Simulation summary

Crystal & Case & Method & Remark & Result \\
\hline
gaseous SiCl2(SH) & name: dichloro(sulfanyl)silicon & binary-encounter-Bethe (BEB) theory on Hartree-Fock orbitals with an ωB97M-V threshold & not checked against measurements & maximum total electron-impact ionization cross section 12.7 Å²; electron energy at the ionization cross section maximum 66 eV \\
methylated a-SiO2 (SiOCH model) with 2.8 Si-CH3 and 1.4 OH per nm² & bis(diethylamino)silane adsorbed, slab cell with a surface area of 1.45 nm² & r2SCAN+rVV10 & one patch of a glass that a learned potential made; the slab may have a lower form & closest N···H contact, N of the molecule to H of the surface 1.67 Å; largest Si-N bond stretch on adsorption 3 %; net QTAIM (Bader) charge of the adsorbed species 0.08 e \\